Computed values

Calculations on the (010) face of IrSbS in Pca21 (6.0 Å slab) with DFT (r2SCAN) yield an EA of 4.50 eV.